Simulation summary

- Cu3OF5 (No. 4): r2SCAN spin polarisation of the current -98 %
- VS2 (No. 186): r2SCAN+rVV10 spin polarisation of the current 46 %
- Np2MnRb3Te6 (No. 12): r2SCAN+rVV10 spin polarisation of the current 100 %
- U2LiK3Se6 (No. 12): r2SCAN+rVV10 spin polarisation of the current 100 %